{"compound": "Ir2O9PW2", "space_group": "Pm, No. 6", "system": "intermediate defect pair", "method": "optB88-vdW", "remark": "doubtful: it includes the strain energy of another functional's geometry", "pair interaction energy (negative = attractive) [eV]": -0.724}
{"compound": "BaGa4SrTe8", "space_group": "C222, No. 21", "method": "r²SCAN", "D_calc [g/cm³]": 5.174, "mean NN distance [Å]": 2.765, "lattice parameter along the a axis [Å]": 6.781, "b [Å]": 11.98, "unit-cell edge length c [Å]": 12.05, "mean interatomic distance between strontium and its 8 nearest neighbouring atoms [Å]": 3.529}
{"compound": "CoTi3", "space_group": "Imm2, No. 44", "method": "r2SCAN-L", "electronic DOS in a window of about ±0.2 eV centered on the Fermi energy [states/eV per atom]": 1.132, "average vF [10⁵ m/s]": 1.699}
{"compound": "MnRh2TeO8", "space_group": "P2/m", "method": "r2SCAN+rVV10", "electronic DOS in a window of about ±0.4 eV centered on the Fermi energy [states/eV per atom]": 0.306, "degree of spin polarisation around EF [%]": 29.65, "largest atomic spin magnetic moment [Bohr magnetons]": 2.846}
{"compound": "AlCu8Ga3Y2", "space_group": "P-4m2, No. 115", "method": "GGA-PBEsol", "cell volume per atom [Å3/atom]": 14}
{"compound": "Ba3NaO6Ta", "space_group": "R-3c, No. 167", "system": "Zr dopant on a Ta site, sublattice concentration 1/4", "method": "HSEsol", "calculated largest gap near EF [eV]": 4.758, "calculated energy gap between occupied and unoccupied states [eV]": 0.000, "net magnetic moment of the simulation cell (spin only) [Bohr magnetons]": 1, "largest atomic spin magnetic moment [Bohr magnetons]": 0.130}
{"compound": "Ca4GaSb", "space_group": "P4/mmm", "system": "neutral Sb vacancy, 24-atom cell", "method": "DFT-LDA", "electronic DOS in a window of about ±0.4 eV centered on the Fermi energy [states/eV per atom]": 0.495}
{"compound": "La3N6Ti2", "space_group": "I4/mmm, No. 139", "system": "(101)-oriented surface, d_slab = 3.9 Å", "method": "HSE", "calculated band gap [eV]": 0.0}
{"compound": "Al2As2BP", "space_group": "P3m1, No. 156", "method": "r²SCAN", "lattice parameter along the a axis [Å]": 3.759, "unit-cell edge length c [Å]": 9.386}
{"compound": "AuBaInZn", "space_group": "R3m, No. 160", "system": "(11-20)-oriented surface, d_slab = 9.1 Å", "method": "PET-MAD-S 1.6 (machine-learned potential)", "γ_surf [J m-2]": 0.7}
{"compound": "FrNaH2", "space_group": "P4/nmm", "system": "(100) surface, 13.5 Å film", "method": "HISS", "calculated lowest direct bandgap [eV]": 3.688}
{"compound": "Mo2SSe2Te", "space_group": "P-6m2, No. 187", "method": "r2SCAN+rVV10", "calculated largest gap near EF [eV]": 0.210, "calculated energy gap between occupied and unoccupied states [eV]": 0.210}
{"compound": "AlPdRhZr", "space_group": "I-4m2, No. 119", "system": "neutral Zr vacancy, supercell of 32 atoms", "method": "GGA-PBEsol", "remark": "doubtful: the average over energy may be far from the value at the Fermi level itself, and can even change the other way", "electronic DOS in a window of about ±0.4 eV centered on the Fermi energy [states/eV per atom]": 0.450}
{"compound": "BrCClN2Pb2", "space_group": "Cm, No. 8", "method": "GLLB-SC", "CBM effective mass [m0]": 0.72}
{"compound": "BaMnO6SrZr", "space_group": "F-43m, No. 216", "method": "DD-RSH-CAM", "remark": "not the ground state", "calculated band gap [eV]": 3.6}
{"compound": "CuSn4", "space_group": "P4/nbm, No. 125", "method": "PET-OMat-S (machine-learned potential)", "frequency of the lowest Γ-point optical mode (negative values denote imaginary frequencies) [1/cm]": 50.09}
{"compound": "Ca5Ir3O12", "space_group": "P-62m, No. 189", "system": "Hf dopant on an Ir site, sublattice concentration 1/6", "method": "TM", "remark": "doubtful: it includes the strain energy of another functional's geometry", "energy of substitution [eV]": -7.5}
{"compound": "CoO8Sr4Ti", "space_group": "Cmmm, No. 65", "system": "S dopant on an O site (next to 1 Co), sublattice concentration 1/16", "method": "r²SCAN", "net magnetic moment of the simulation cell (spin only) [Bohr magnetons]": 2, "largest atomic spin magnetic moment [Bohr magnetons]": 0.824}
{"compound": "URh2Ge2", "space_group": "P4/nmm", "system": "(100) surface, 6.2 Å film", "method": "r²SCAN", "remark": "not the ground state; doubtful: the cell's symmetry or starting geometry may have kept it from a lower structure", "largest atomic spin magnetic moment [Bohr magnetons]": 2.652}
{"compound": "NO2Ti6", "space_group": "P-31m, No. 162", "system": "neutral native O interstitial, supercell of 27 atoms", "method": "GGA-PBEsol", "electronic DOS in a window of about ±0.4 eV centered on the Fermi energy [states/eV per atom]": 0.618}
{"compound": "Fe13GaIn2", "space_group": "Amm2, No. 38", "method": "r²SCAN", "formation energy [eV atom⁻¹]": 0.0}
{"compound": "AlN8ScY6", "space_group": "P2/m, No. 10", "method": "GGA-PBEsol", "calculated energy gap between occupied and unoccupied states [eV]": 0.100}
{"compound": "Pt3Ru4", "space_group": "I4/mmm, No. 139", "system": "neutral antisite Pt on the Ru sublattice (site 2 of 2), supercell of 35 atoms", "method": "r²SCAN", "average outward breathing displacement of the defect's nearest neighbours [Å]": 0.028, "largest displacement magnitude among host-lattice atoms [Å]": 0.036}
{"compound": "O14P4SrV2", "space_group": "P-1, No. 2", "method": "PBE0", "remark": "doubtful", "calculated largest gap near EF [eV]": 4.025}
{"compound": "Ga7AlN6P2", "space_group": "P3m1", "system": "neutral Al interstitial, 48-atom cell, from the pure elements", "method": "SG4", "remark": "doubtful: it includes the strain energy of another functional's geometry", "formation energy [eV]": 0.7}
{"compound": "Rh3Ru", "space_group": "P63/mmc, No. 194", "system": "(10-10)-oriented surface, d_slab = 9.3 Å", "method": "r²SCAN", "remark": "doubtful", "electronic DOS in a window of about ±0.2 eV centered on the Fermi energy [states/eV per atom]": 1.661}
{"compound": "Ba3CaAu", "space_group": "R-3m", "method": "r²SCAN", "lattice parameter along the a axis [Å]": 9.123, "unit-cell edge length c [Å]": 11.22}
{"compound": "Sc2GeTe", "space_group": "R3m", "method": "MS-B86bl", "electronic DOS in a window of about ±0.2 eV centered on the Fermi energy [states/eV per atom]": 0.251, "average vF [10⁵ m/s]": 4.381}
{"compound": "hexagonal Br3La", "space_group": "P63/m, No. 176", "system": "I dopant on a Br site, sublattice concentration 1/18", "method": "HSE", "remark": "doubtful: it includes the strain energy of another functional's geometry", "energy of substitution [eV]": 0.7}
{"compound": "SSeTlY", "space_group": "P63mc, No. 186", "system": "(11-20)-oriented surface, d_slab = 8.0 Å", "method": "GGA-PBEsol", "γ_surf [J m-2]": 0.6}
{"compound": "Sc5In2AlN8", "space_group": "C222", "system": "neutral Sc vacancy (site 4 of 4), 48-atom cell", "method": "HSE", "calculated largest gap near EF [eV]": 2.425, "calculated energy gap between occupied and unoccupied states [eV]": 0.000}
{"compound": "CN5Nb5W", "space_group": "Cm, No. 8", "system": "neutral N vacancy (site 4 of 5), vs. pure elements, 36 atoms/cell", "method": "r2SCAN+D3(BJ)", "formation energy [eV]": 3.1}